r2SCAN gives a (11-20)-oriented TiNbMo2N4 surface (P-6m2) (film 7.1 angstroms in thickness) a mean nearest-neighbor separation of 2.057 Å, a slab thickness d between the centres of the outermost atoms of 5.739 Å and a shortest interatomic distance d_min of 1.928 Å.
rVV10 predicts that a Ge dopant on a Ga site (site 6 of 8) in Ga8TeSe5S2 (P1) (1 of 16 replaced) has a unit-cell edge length a of 3.865 Å, a lattice parameter b of 6.670 Å, a cell length c of 16.56 Å, an average distance from the dopant site to its 4 nearest neighbors of 2.586 Å and a volume change per atom of 0.813 %.
HSE06 gives a Fe dopant on a Ge site in β-molybdenum digermanide (I4/mmm) (1 of 18 replaced) a ΔE_sub of 1.1 eV.
PET-OMat-S (machine-learned potential) predicts that Cs2PdSb2 (Cmcm) has a formation energy from the elements of -0.5 eV atom⁻¹.
r2SCAN gives a Pt dopant on a W site in hexagonal tungsten(VI) oxide (P6/mmm) (dopant: Pt, 11.1%) a unit-cell edge length a of 7.384 Å, a cell length c of 3.793 Å, an average distance from the dopant site to its 6 nearest neighbors of 1.917 Å and a volume change per atom of -0.084 %.
r2SCAN+D4 predicts that a neutral missing In atom in SrAu4ZnIn (I-4m2) (28-atom supercell, referenced to the pure elements) has a formation enthalpy of 1.1 eV.
PBEsol gives Ga substituting for In (site 2 of 2) in Ni15In4Sn (P4/mmm) (12.5% Ga) a mean density of states in a window of roughly ±0.4 eV centred on E_F of 1.094 states/eV per atom, a spin polarization around the Fermi energy of -22.85 %, a total magnetic moment per cell of 5.589 μ_B and a maximum site-projected spin moment of 0.305 μ_B.
PBEsol predicts that a neutral Cu-on-Cr antisite in CuInCrS4 (Imma) (28-atom simulation cell) has a mean density of states in a window of roughly ±0.4 eV centred on E_F of 0.615 states/eV per atom, a spin polarization around the Fermi energy of 32.76 %, a total magnetic moment per cell of 6.099 μ_B and a maximum site-projected spin moment of 2.466 μ_B.
HSE06 predicts that a (001)-oriented HfSnO4 surface (P2/c) (film 10.5 angstroms in thickness) has an E_surf of 1.6 J/m2.
r2SCAN gives a neutral missing Te atom (6-fold site) in a sheet of Te2Se (48-atom host supercell, Se-rich regime) a formation enthalpy of 0.6 eV.
r2SCAN predicts that LuScTaNbO8 (P2) has a mean nearest-neighbour (NN) distance of tantalum for a coordination number of 6 of 2.007 Å and a mean nearest-neighbour (NN) distance of niobium for a coordination number of 6 of 2.015 Å.
HSE06 predicts that Au8CdCu5Zn2 (Cm) (closely spaced impurity pair) (remark: doubtful: it includes the strain energy of another functional's geometry) has a pair interaction energy (negative = attractive) of -0.206 eV.